Simulation summary

1. a-Ga-Zn-O (cation ratio Ga:Zn = 1:1), O atom (bonded to 1 Ga and 2 Zn at 1.81 to 1.91 Å), pristine structure from quench run 8: r²SCAN with semicore states (remark: such values missed their lab check; a learned potential made the glass) ¹⁷O quadrupolar coupling constant C_Q 4.89 MHz
2. a-In-Ga-O (cation ratio In:Ga = 1:2), O atom (bonded to 2 In and 1 Ga; 3.20 Å from the defect) at an O vacancy (charge +2; the missing O was bonded to 1 In and 2 Ga; nearest metals Ga at 2.1 Å, Ga at 2.2 Å, In at 2.9 Å, In at 3.3 Å and Ga at 3.4 Å): HSE06 on r²SCAN geometries (remark: such values missed their lab check; a learned potential made the glass) ¹⁷O quadrupolar coupling constant C_Q 5.25 MHz
3. amorphous 2:1:3 indium-gallium-zinc oxide, O atom (bonded to 1 In and 3 Zn; 3.12 Å from the defect) at an O vacancy (charge +2; the missing O was bonded to 3 In and 1 Zn; nearest metals In at 2.3 Å, In at 2.3 Å, In at 2.4 Å, Zn at 2.8 Å and Zn at 3.3 Å): r²SCAN (remark: such values missed their lab check; a learned potential made the glass) ¹⁷O quadrupolar coupling constant C_Q -1.86 MHz, asymmetry parameter η of the electric field gradient tensor 0.68
4. a-In-Ga-O (cation ratio In:Ga = 1:5), O atom (bonded to 1 In and 2 Ga; 3.85 Å from the defect) at an O vacancy holding one H (charge -1; as H on metal; the missing O was bonded to 4 Ga; nearest metals Ga at 1.4 Å, Ga at 1.8 Å, Ga at 2.3 Å, Ga at 2.5 Å and Ga at 3.3 Å): HSE06 on r²SCAN geometries (remark: such values missed their lab check; a learned potential made the glass; it may ionize in a larger cell; metals trap two of the electrons, and in HSE06 such forms are almost never as stable as charge +1) ¹⁷O quadrupolar coupling constant C_Q 5.10 MHz
5. amorphous 3:1:2 indium-gallium-zinc oxide, O atom (bonded to 1 In, 1 Ga and 2 Zn; 2.47 Å from the defect) at interstitial H (charge -1; as H on metal; nearest metals In at 1.9 Å, In at 2.0 Å, Zn at 2.3 Å, Zn at 2.8 Å and In at 3.2 Å): r²SCAN (remark: such values missed their lab check; a learned potential made the glass; usually not the lowest form at this charge) ¹⁷O quadrupolar coupling constant C_Q 2.25 MHz, asymmetry parameter η of the electric field gradient tensor 0.61
6. a-In-Zn-O (cation ratio In:Zn = 5:1), O atom (bonded to 3 In and 1 Zn; 3.84 Å from the defect) at interstitial H (charge -1; as a hydroxyl; nearest metals In at 2.6 Å, In at 2.7 Å, In at 2.7 Å, In at 3.0 Å and In at 3.1 Å): HSE06 on r²SCAN geometries (remark: such values missed their lab check; a learned potential made the glass; it may ionize in a larger cell; metals trap two of the electrons, and in HSE06 such forms are almost never as stable as charge +1; includes a lasting rearrangement of the glass) ¹⁷O quadrupolar coupling constant C_Q -2.65 MHz
7. amorphous In-Ga-Zn oxide (In:Ga:Zn = 5:1:6), O atom (bonded to 1 In and 3 Zn; 3.56 Å from the defect) at interstitial H (charge -1; as a hydroxyl; nearest metals Zn at 2.3 Å, Zn at 2.4 Å, Zn at 2.5 Å, In at 2.9 Å and Zn at 2.9 Å): r²SCAN (remark: such values missed their lab check; a learned potential made the glass; it may ionize in a larger cell; metals trap two of the electrons, and in HSE06 such forms are almost never as stable as charge +1; includes a lasting rearrangement of the glass) ¹⁷O quadrupolar coupling constant C_Q -1.74 MHz, asymmetry parameter η of the electric field gradient tensor 0.81
8. amorphous 2:1:2 indium-gallium-zinc oxide, O atom (bonded to 2 In and 2 Ga at 1.88 to 2.25 Å), pristine structure from quench run 7: r²SCAN with semicore states (remark: such values missed their lab check; a learned potential made the glass) ¹⁷O quadrupolar coupling constant C_Q -2.00 MHz
9. a-In-Zn-O (cation ratio In:Zn = 1:5), O atom (bonded to 1 In and 3 Zn; to 4 Zn without the defect; 2.21 Å from the defect) at an O vacancy (charge +2; the missing O was bonded to 4 Zn; nearest metals Zn at 2.2 Å, Zn at 2.2 Å, Zn at 2.3 Å, Zn at 2.6 Å and In at 2.9 Å): r²SCAN (remark: such values missed their lab check; a learned potential made the glass; the sign means little, as η is near 1) ¹⁷O quadrupolar coupling constant C_Q 1.82 MHz, asymmetry parameter η of the electric field gradient tensor 0.96
10. a-InGaZnO<sub>4</sub>, O atom (bonded to 2 In and 1 Zn; 3.84 Å from the defect) at an O vacancy holding one H (charge -1; as H on metal; the missing O was bonded to 2 In and 1 Zn; nearest metals In at 1.8 Å, In at 1.9 Å, Zn at 2.2 Å, Ga at 2.8 Å and Ga at 3.0 Å): HSE06 on r²SCAN geometries (remark: such values missed their lab check; a learned potential made the glass; the structure isn't a minimum in HSE06; it may ionize in a larger cell; metals trap two of the electrons, and in HSE06 such forms are almost never as stable as charge +1) ¹⁷O quadrupolar coupling constant C_Q 5.06 MHz
11. a-Ga-Zn-O (cation ratio Ga:Zn = 1:5), O atom (bonded to 4 Zn; 2.57 Å from the defect) at an O vacancy holding two H (charge +2; as one H on metal and a hydroxyl; the missing O was bonded to 1 Ga and 3 Zn; nearest metals Ga at 1.7 Å, Zn at 2.1 Å, Zn at 2.1 Å, Zn at 2.3 Å and Zn at 3.4 Å): LAK on r²SCAN geometries (remark: such values missed their lab check; a learned potential made the glass) ¹⁷O quadrupolar coupling constant C_Q 2.64 MHz
12. amorphous 1:3:6 indium-gallium-zinc oxide, O atom (bonded to 1 Ga and 3 Zn at 1.94 to 2.10 Å), pristine structure from quench run 6: r²SCAN with semicore states (remark: such values missed their lab check; a learned potential made the glass) ¹⁷O quadrupolar coupling constant C_Q 5.76 MHz
13. amorphous Ga-Zn oxide (Ga:Zn = 1:2), O atom (bonded to 2 Ga and 1 Zn; 3.81 Å from the defect) at interstitial H (charge -1; as a hydroxyl; nearest metals Zn at 2.5 Å, Ga at 2.5 Å, Zn at 2.6 Å, Ga at 2.7 Å and Zn at 2.8 Å): HSE06 on r²SCAN geometries (remark: such values missed their lab check; a learned potential made the glass; it may ionize in a larger cell; metals trap two of the electrons, and in HSE06 such forms are almost never as stable as charge +1) ¹⁷O quadrupolar coupling constant C_Q 5.50 MHz
14. amorphous In-Zn oxide (In:Zn = 1:3), O atom (bonded to 1 In and 3 Zn; 3.87 Å from the defect) at two interstitial H from a split H2 (charge 0; as one H on metal and a hydroxyl; the metals nearest to either H are Zn at 1.6 Å, Zn at 1.7 Å, Zn at 2.5 Å, Zn at 2.5 Å and In at 2.7 Å): LAK on r²SCAN geometries (remark: such values missed their lab check; a learned potential made the glass; includes a lasting rearrangement of the glass) ¹⁷O quadrupolar coupling constant C_Q -1.22 MHz
15. a-In-Ga-O (cation ratio In:Ga = 3:1), O atom (bonded to 2 In and 1 Ga; 2.60 Å from the defect) at an O vacancy (charge +2; the missing O was bonded to 2 In and 2 Ga; nearest metals Ga at 2.2 Å, Ga at 2.3 Å, In at 2.3 Å, In at 2.4 Å and Ga at 3.6 Å): r²SCAN (remark: such values missed their lab check; a learned potential made the glass) ¹⁷O quadrupolar coupling constant C_Q 4.62 MHz, asymmetry parameter η of the electric field gradient tensor 0.31
16. a-In-Ga-O (cation ratio In:Ga = 1:1), O atom (bonded to 2 In and 1 Ga at 1.85 to 2.13 Å) (the lower in coupling of 2 such), pristine structure from quench run 8: LAK on r²SCAN geometries (remark: such values missed their lab check; a learned potential made the glass) ¹⁷O quadrupolar coupling constant C_Q 4.38 MHz